NiO (nickelous oxide) (space group Fm3̄m, #225) / the spin-polarised Bethe-Salpeter equation (on G0W0's levels from HSE06) / energy of the lowest d-d exciton by the Bethe-Salpeter equation 1.06 eV
palladium niobium oxide (PdNb₂O₆) (space group P4₂/mnm, #136) / the spin-polarised Bethe-Salpeter equation (on G0W0's levels from HSE06) / energy of the lowest d-d exciton by the Bethe-Salpeter equation 1.72 eV
double perovskite Ba2NiMoO6 (space group Fm-3m) / the spin-polarised Bethe-Salpeter equation (on G0W0's levels from HSE06) / energy of the lowest d-d exciton by the Bethe-Salpeter equation 1.12 eV
calcium magnesium nickel oxide (CaMg₁₄NiO₁₆) (space group Pmmm, #47) / the spin-polarised Bethe-Salpeter equation (on G0W0's levels from HSE06) / energy of the lowest d-d exciton by the Bethe-Salpeter equation 0.80 eV